Calculated properties

Calculations on ordered Cs0.5K0.5MgP in P4mm, no. 99 with LDA yield a volume of 25.5 Å³/atom.